Calculated properties

Formula & Case & Theory & Remark & Result \\
\hline
gallium zinc oxide (amorphous, 1 Ga per 2 Zn) & Zn atom (bonded to 3 O and 1 H; to 4 O without the defect; 1.68 Å from the defect) at interstitial H (charge -1; as H on metal; nearest metals Zn at 1.6 Å, Zn at 1.7 Å, Ga at 2.5 Å, Zn at 2.9 Å and Zn at 2.9 Å) & LAK on r2SCAN geometries & such values missed their lab check; a learned potential made the glass; usually not the lowest form at this charge; includes a lasting rearrangement of the glass & ⁶⁷Zn quadrupole coupling C_Q (eQV_zz/h) 19.6 MHz \\
amorphous Ga-Zn oxide (Ga:Zn = 1:5) & Zn atom (neighbours O at 1.92, 1.97 and 2.01 Å; H at 1.63 Å; nearest metal Zn at 2.93 Å; 1.63 Å from the defect) at an O vacancy holding one H (charge -1; as H on metal; the missing O was bonded to 4 Zn; nearest metals Zn at 1.9 Å, Zn at 2.0 Å, Zn at 2.1 Å, Zn at 2.2 Å and Zn at 3.4 Å) & LAK on r2SCAN geometries & such values missed their lab check; a learned potential made the glass; it may ionize in a larger cell; metals trap two of the electrons, and in HSE06 such forms are almost never as stable as charge +1 & ⁶⁷Zn quadrupole coupling C_Q (eQV_zz/h) 13.9 MHz; electric field gradient asymmetry parameter 0.79 \\